Calculated properties

At the DFT (PBEsol) level, Ga substituting for Ge (site 2 of 2) in Ge2ZrTiO6 (R3m) (1 in 6) (remark: doubtful: two programs disagree under PBEsol) shows a calculated largest gap near E_F of 1.149 eV and a calculated energy gap between occupied and unoccupied states of 0.000 eV.

According to rVV10, Nb2TiSe6 (No. 12) has a V/N of 22.6 A^3/atom.

At the Hartree-Fock level, Bi_S in chalcopyrite CuAlS2 (1 in 16) (remark: doubtful: the run may have ended in a false, metastable or unconverged electronic or spin state) shows a total spin magnetic moment of the cell of 0.500 μB and a maximum local spin moment of 0.230 μB.

At the HSE06 hybrid DFT level, In3GaAl2As6 (No. 8) shows a V/N of 25.4 A^3/atom.

According to DFT (PBEsol), a neutral Ga vacancy in a sheet of RhGaSe3 (20-atom cell) has a VBM depth below vacuum of 5.39 eV.

At the DFT (PBEsol) level, Ti2Cr2C3(10-11) surface (No. 166) (10.1 Å film) shows a work function φ of 4.47 eV.

At the r2SCAN meta-GGA level, Sc_Ca in Ca2LaIn9 (No. 123) (1 in 4) shows a substitution energy E_sub of 0.05 eV.

According to DFT-LDA, Bi_Ge (site 2 of 3) in CaGeO3 wollastonite (1 in 6) (remark: doubtful: it includes the strain energy of another functional's geometry) has a substitution energy E_sub of 3.67 eV.

According to PET-MAD-S 1.6 (machine-learned potential), BeCu2Br4 (No. 121) has a ΔE_f of -0.79 eV per atom.

According to r2SCAN+D3(BJ), the (100) surface of In4GaAs4Sb (Imm2) (8.6 Å film) has a surface energy σ of 0.64 J/m².

According to r2SCAN meta-GGA, LaZn2GaAl(0 1 0) surface (No. 44) (10.5 Å film) has a work function φ of 3.82 eV.

According to HSE12s, V_Rb^× (site 1 of 2) in Rb3LaCl6 (No. 148) (30-atom cell) has a calculated largest gap near E_F of 6.392 eV, a calculated energy gap between occupied and unoccupied states of 0.086 eV, a total spin magnetic moment of the cell of 1 μB and a maximum local spin moment of 0.124 μB.

According to PET-OMat-S (machine-learned potential), Bi substituting for Te (site 2 of 3) in Mg2Cd3Se2Te3 (Cm) (1 in 9) has a substitution energy E_sub of 1.88 eV.

At the DFT (PBEsol) level, NaAlPo2(1 0 1) surface (No. 140) (8.0 Å film) shows a VBM depth below vacuum of 4.80 eV.

According to DFT (PBEsol), MgIr2Zn6(11-20) surface (No. 166) (7.3 Å film) (remark: doubtful) has a density of states within about 0.2 eV of the Fermi energy of 0.346 states/eV per atom.

According to DFT (PBEsol), inverse trirutile Cr2WO6 (P42/mnm) (remark: not the ground state) has a density of states within about 0.4 eV of the Fermi energy of 0.222 states/eV per atom, a degree of spin polarisation around E_F of 67.19 % and a maximum local spin moment of 2.416 μB. Experimentally, Cr2WO6 (P42/mnm) has an ordered moment of 2.14 μB (for Cr, 4.2 K).